Calculations on the (010) face of Ba4Y2Fe2O11 [Pmc21, No. 26] (O-terminated, with 2 O beneath, from the bulk band edges) with r2SCAN+U yield an ionization potential of 4.91 eV.

With HSE06, we obtain for the (102) surface of ZrCuSiAs-type LaZnAsO [P4/nmm] (ending in ZnO over As, from the bulk band edges) an ionization potential of 4.10 eV.

With HSE06, we obtain for the (11-20) face of Sr4Zn3F14 [P-62m, No. 189] (F-terminated, with F and 2 Zn beneath, from the bulk band edges) an ionization potential of 9.67 eV.

With r2SCAN+U, we obtain for the (01-1) face of SrCaNi(PO4)2 [P-1, No. 2] (terminated by 2 O, with O beneath, from the bulk band edges) an ionization potential of 6.67 eV.

Calculations on the (001) face of TeSe2 [C2/m, No. 12] (terminated by half a plane of Te, with Se beneath, from the bulk band edges) with r2SCAN+rVV10 yield an ionization potential of 4.66 eV.

With HSE06, we obtain for the (100) face of orthorhombic inverse perovskite Ca3SiO [Pnma, No. 62] (Ca-terminated, with CaSiO beneath, from the bulk band edges) (remark: The ionisation energy lies outside the usual range, so it may be wrong) an ionization potential of 1.80 eV.

With HSE06, we obtain for the (130) surface of SrSnSiO5 [C2/c] (ending in 2 O over O, from the bulk band edges) an ionization potential of 7.87 eV.

With r²SCAN, we obtain for the (101) face of Ag2CuAsS4 [I-4, No. 82] (terminated by half a plane of Ag, with S beneath, from the bulk band edges) an ionization potential of 5.27 eV.